We ran HSE06 on r2SCAN geometries on an O atom (bonded to 4 In; 3.94 Å from the defect) at an O vacancy (charge +2; the missing O was bonded to 4 In; nearest metals In at 2.1 Å, In at 2.2 Å, In at 2.9 Å, In at 3.0 Å and In at 3.9 Å) in amorphous form of In2O3 (remark: such values missed their lab check; a learned potential made the glass) and found that its ¹⁷O quadrupole coupling constant (C_Q) is -2.09 MHz.
We ran rev-vdW-DF2 on the reaction SiH3SiH2SiH2* → SiH2SiH2* + SiH3* on Ni-terminated δ-Ni2Si(100) (axes b < a < c) (remark: this method missed its lab check; an adsorbate has partly split; an earlier saddle may be higher) and found that its barrier height from the adsorbed reactant to the transition state is 0.18 eV.
When the reaction O-H* + Ru(acac)2(CO)2 → O-Ru(acac)(CO)2* + Hacac (Ru(acac)2(CO)2 = bis(acetylacetonato)dicarbonylruthenium) at a full inhibitor layer of bis(dimethylamino)dimethylsilane (bound by SiMe2(NMe2)2 + H* → SiC4H12N* + C2H7N; 0.7 per nm²) on methylated amorphous SiO2 (a model of SiOCH), with 2.8 Si-CH3 and 1.4 OH per nm² (1.45 nm² cell) is calculated with ωB97M-V//r2SCAN+rVV10 (remark: not checked against measurements; one patch of a glass that a learned potential made; the slab may have a lower form), the energy of the adsorbed products relative to the separated reactants is 0.17 eV and the ΔE_rxn (separated reactants → separated products) is 1.54 eV.
We ran scalar-relativistic PBE0 on an isolated pair of neutral Pd and Au atoms (lowest electronic state found, head-on collision, by centre-of-mass energy) (remark: not checked against measurements) and found that its r_min(E = 1000 eV) is 0.744 Å and its r_min(E = 3000 eV) is 0.548 Å.
When bond cleavage in gaseous SnH3(SiH3)⁻ yielding SnH2(SiH3)⁻ and a neutral H atom is calculated with ωB97M-V//ωB97X-D3(BJ) (remark: not checked against measurements; the ion is at best metastable), the E_diss at 0 K is 0.94 eV.
When SiCl3I* → SiCl3* + I* on C49 TiSi2(021) (Si-terminated, a < c < b setting) is calculated with RPBE//rev-vdW-DF2 (remark: the reactant is unbound in this method, so this means little), the barrier height from the adsorbed reactant to the transition state is 0.41 eV.
When the Ni_Ga defect in monoclinic gallia (charge 0, spin 1/2, on the Ga site with 6 O at a mean 2.00 Å, about C1 symmetry, nucleus: O with 2 Ga at 1.81 to 1.90 Å and 1 Ni at 2.03 Å, 2.03 Å from the atom with the most spin) is calculated with HSE06 hybrid DFT, the p-orbital spin population in the atom's PAW sphere is 0.076 electrons.
We ran DFT-LDA on polar orthorhombic Hf0.5Zr0.5O2 (Pca2₁) with N on 3.12% of anion sites, charge-compensated by vacancies on 1.56% of O sites (stress-free, one quasi-random Hf16Zr16O61N2 cell, lowest unconstrained path found for polarization reversal in 32 formula units) (remark: not checked against measurements) and found that its ΔE_sw (switching barrier) is 39.5 meV per formula unit.